Calculated properties

[WC] Sr2ZnSe2F2 in P-4m2: lowest optical phonon at the zone centre (negative if imaginary) = 78.93 cm⁻¹
[r2SCAN meta-GGA] Al₂Na₂SSe₃ in C2: lowest optical phonon at the zone centre (negative if imaginary) = 67.91 cm⁻¹, mean electronic relative permittivity = 4.176, long-wavelength refractive index (mean over directions) = 2.044
[MACE-MPA-0 (machine-learned potential)] L12 NiPt₃: lowest optical phonon at the zone centre (negative if imaginary) = 109.9 cm⁻¹
[GFN1-xTB (tight binding)] AlIn₃NP₃ in Cm: lowest optical phonon at the zone centre (negative if imaginary) = 41.89 cm⁻¹
[DFT (PBEsol)] GaKMg₂O₄ in I4̄2m: lowest optical phonon at the zone centre (negative if imaginary) = 169.1 cm⁻¹
[DFT (PBEsol)] Ni2GaGe in P63/mmc: lowest optical phonon at the zone centre (negative if imaginary) = 18.22 cm⁻¹, resistivity from phonons at 300 K (in the basal plane) = 11.84 μΩ cm, resistivity from phonons at 300 K (along c) = 19.21 μΩ cm, electron-phonon coupling constant λ = 0.285, electrons' mean free path at 300 K = 9.879 nm
[DFT (PBEsol)] Ga₄O₈Si in C2/m, +1.5% biaxial strain in the (001) plane: lowest optical phonon at the zone centre (negative if imaginary) = 102.9 cm⁻¹, mean electronic relative permittivity = 3.826, long-wavelength refractive index (mean over directions) = 1.956
[DFT (PBEsol)] GeHfO₈Si₂ in Cmm2: lowest optical phonon at the zone centre (negative if imaginary) = 50.03 cm⁻¹
[EAM (force field)] 4H-Au: lowest optical phonon at the zone centre (negative if imaginary) = 37.24 cm⁻¹
[HSE06 hybrid DFT] AgCsMgS₂ in Cmme, +3% biaxial strain in the (010) plane: lowest optical phonon at the zone centre (negative if imaginary) = 18.50 cm⁻¹
[r2SCAN meta-GGA] chalcopyrite P₂SiZn in I4̄2d, at 5 GPa: lowest optical phonon at the zone centre (negative if imaginary) = 105.1 cm⁻¹, mean electronic relative permittivity = 9.473, long-wavelength refractive index (mean over directions) = 3.078 [experimental value: P2SiZn (I-42d) at ambient pressure: electronic permittivity = 9.6 (in the basal plane), refractive index = 3.31 (at 600 nm, in the basal plane, 300 K)]
[HISS] SnSi4C in Imm2: lowest optical phonon at the zone centre (negative if imaginary) = 95.47 cm⁻¹
[PET-OMAD-S (machine-learned potential)] Cd₄Se₃SnTe₂ in R3m: lowest optical phonon at the zone centre (negative if imaginary) = 33.56 cm⁻¹
[DFT (PBEsol)] wurtzite CSi, +1% uniaxial strain along [11-20]: lowest optical phonon at the zone centre (negative if imaginary) = 252.7 cm⁻¹, mean lattice thermal conductivity at 300 K = 464.6 W/(m K), lattice thermal conductivity across the c axis at 300 K = 488.8 W/(m K), lattice thermal conductivity along the c axis at 300 K = 416.3 W/(m K), mean lattice thermal conductivity at 300 K with a single isotope of each element = 523.2 W/(m K) [experimental value: CSi (6H, P63mc): thermal conductivity = 4.9 W/(cm K) (single crystal, in the basal plane, 300 K, n-type, N impurity 1e17 per cm3, longitudinal heat flow); unstrained CSi (4H, P63mc): thermal conductivity = 345 W/(m K) (single crystal, along c, 300 K, semi-insulating); unstrained CSi (hexagonal (4H/6H)): thermal conductivity = 500 W/(m K)]
[r2SCAN meta-GGA] wurtzite CdSe, +1% biaxial strain in the (10-10) plane: lowest optical phonon at the zone centre (negative if imaginary) = 34.63 cm⁻¹
[r²SCAN+D3(BJ)] S₈V₃W in P6̄m2: lowest optical phonon at the zone centre (negative if imaginary) = 19.91 cm⁻¹
[r2SCAN meta-GGA] dhcp Pd in P63/mmc: lowest optical phonon at the zone centre (negative if imaginary) = 48.59 cm⁻¹
[DFT-LDA] half-Heusler TiPtGe in F-43m, +1% uniaxial strain along [001]: lowest optical phonon at the zone centre (negative if imaginary) = 200.8 cm⁻¹
[PBEsol+D3] ferroelectric NNaO₂, at 2.5 GPa: lowest optical phonon at the zone centre (negative if imaginary) = 155.3 cm⁻¹
[rev-vdW-DF2] rhombohedral MoS₂, +1.5% uniaxial strain along [11-20]: lowest optical phonon at the zone centre (negative if imaginary) = 278.6 cm⁻¹
[HSE06 hybrid DFT] Pd2In3 in P-3m1, -0.8% biaxial strain in the (0001) plane: lowest optical phonon at the zone centre (negative if imaginary) = 90.26 cm⁻¹
[PET-OMat-S (machine-learned potential)] ordered SnS₀.₂₅Te₀.₇₅ in C2/m: lowest optical phonon at the zone centre (negative if imaginary) = -46.99 cm⁻¹
[HSE06 hybrid DFT] Ga₂S₂Te in Cc, +1.5% uniaxial strain along [100]: lowest optical phonon at the zone centre (negative if imaginary) = 55.28 cm⁻¹
[DFT (PBEsol)] AlGaN₃Sc in P3m1, -1% uniaxial strain along [1-100]: lowest optical phonon at the zone centre (negative if imaginary) = 129.8 cm⁻¹, mean lattice thermal conductivity at 300 K = 11.03 W/(m K), lattice thermal conductivity across the c axis at 300 K = 12.36 W/(m K), lattice thermal conductivity along the c axis at 300 K = 8.367 W/(m K), mean lattice thermal conductivity at 300 K with a single isotope of each element = 11.07 W/(m K)